Computed values

| Formula | Space group | System | Theory | Result |
|---|---|---|---|---|
| ordered In0.8Ga0.2N | I4/m, #87 | +1.6% uniaxial strain along [100], other dimensions held | HSE06 | nearest-neighbor distance averaged over all atoms 2.225 angstrom; d_min(N–first shell) 2.162 angstrom; longest N–neighbour distance in the first coordination sphere 2.444 angstrom |
| CH4P2O | P-421m | at 3 GPa | vdW-DF3-opt1 | harmonic average of the effective mass of holes over crystal directions 1.041 m_0 |